Simulation summary

compound	symmetry	theory	remark	magnetic moment per atom [Bohr magnetons per atom]
URuGa2	Cmcm	r2SCAN	-	0.54
CsScSnSe4	Pm, monoclinic	r²SCAN+rVV10	-	0.00
In3AlF6	Pnnm, orthorhombic	r2SCAN	-	0.00
Ga3PTe3	C2221	HSE06	-	0.00
K2PtH5	P4/mmm, tetragonal	r²SCAN+rVV10	-	0.00
Sm3AgSiSe4S3	P63	r²SCAN+rVV10	4f moments left out	0.00
Ba3PI3	Pm-3m, cubic	r²SCAN+rVV10	-	0.00
PaSi	Cmcm, orthorhombic	r2SCAN	-	0.00
LiCu2TaTe4	P-42m, tetragonal	r2SCAN	-	0.00
cubic antiperovskite Ca3SnO	-	r²SCAN+rVV10	-	0.00
NbNi6Al	P63/mmc	r2SCAN	-	0.00
Li9Al4	C2/m	r²SCAN+rVV10	-	0.00
Na2PdTe2	Cmc2_1, orthorhombic	r2SCAN	-	0.00
TaO2I	Cmcm, orthorhombic	r²SCAN+D4	-	0.00
LiCuHfS3	Cmc2_1, orthorhombic	r2SCAN	-	0.00
ZrSnS4	P2/m, monoclinic	HSE06+D3	-	0.00
RbAgZnS2	P2_1/c, monoclinic	r²SCAN+rVV10	-	0.00
Sr2ScAsO6	Fm-3m, cubic	r2SCAN	-	0.00
Pb5Bi2O4F8	I4/mmm, tetragonal	r²SCAN+rVV10	-	0.00
Ac(HF2)3	Pm-3, cubic	HSE06	-	0.00
Nb2S4IBr3	Cm	r²SCAN+D4	-	0.00
NaSbP2Se6	R3	r²SCAN+rVV10	-	0.00
MgPdIn	F-43m, cubic	r2SCAN	-	0.00
Na2PdCl6	R-3, rhombohedral	r²SCAN+rVV10	-	0.00